crystal; space group; theory; g(E_F) [per eV per atom]
NbIrSi; P2_1/m, No. 11; r²SCAN; 0.40
CmIn; P4/mmm; r²SCAN; 0.66
MgNiGe3; Cmmm, No. 65; r²SCAN; 0.26
Zr2IrSi; Amm2, No. 38; r²SCAN; 0.69
Rh2CuZn3; P4/mmm, No. 123; r²SCAN; 0.26
Y2Ni2Sn; Immm; r²SCAN; 0.67
Ca3YAg4; P4/mmm, No. 123; r²SCAN; 0.81
Sr3Ir4Zn4; I-43m, No. 217; r²SCAN; 0.071
NbCuAl; Amm2, No. 38; r²SCAN; 0.46
Rh2WGa; P4/mmm, No. 123; r²SCAN; 0.34
Sr2Pd3Si2; C2/m, No. 12; r²SCAN; 0.23
Ag3Au4Ga4; P-1, No. 2; r²SCAN; 0.29